Simulation summary

We ran PBEsol on HSE06 bands + SOC on hole transport in quartz (SiO2) [P3221] (remark: At their thermal speed the carriers would travel less than 0.5 nm between collisions, so transport in bands, which the calculation assumes, doesn't hold) and found that its multivalley density of states effective mass (300 K) is 11 m0, its effective DOS N_eff (T = 300 K) is 87 ×10¹⁹ per cm³, its S (model, 1e18 cm⁻³, 300 K) is 750 uV/K, its modeled (S²σ)_max at room temperature is 6.6 μW/(cm K²), its electronic dielectric constant is 2.30 and its static relative permittivity is 4.5.
When electrons in the conduction band of 2H-WS2 [P63/mmc] is calculated with PBEsol on HSE06 bands + SOC, the multivalley density of states effective mass (300 K) is 1.8 m0, the effective DOS N_eff (T = 300 K) is 6.1 ×10¹⁹ per cm³, the S (model, 1e18 cm⁻³, 300 K) is -500 uV/K, the modeled (S²σ)_max at room temperature is 39 μW/(cm K²), the electronic dielectric constant is 10.1 and the static relative permittivity is 10.1.
We ran PBEsol on HSE06 bands on electrons in the conduction band of antifluorite Li2O and found that its multivalley density of states effective mass (300 K) is 1.1 m0, its effective DOS N_eff (T = 300 K) is 2.8 ×10¹⁹ per cm³, its S (model, 1e18 cm⁻³, 300 K) is -460 uV/K, its modeled (S²σ)_max at room temperature is 29 μW/(cm K²), its electronic dielectric constant is 2.70 and its static relative permittivity is 7.0.
We ran PBEsol on HSE06 bands on electrons in the conduction band of hexagonal BN (remark: The power factor isn't converged with the carriers' mesh of wavevectors) and found that its multivalley density of states effective mass (300 K) is 2.4 m0, its effective DOS N_eff (T = 300 K) is 9.3 ×10¹⁹ per cm³, its S (model, 1e18 cm⁻³, 300 K) is -590 uV/K, its modeled (S²σ)_max at room temperature is 44 μW/(cm K²), its electronic dielectric constant is 3.70 and its static relative permittivity is 5.1.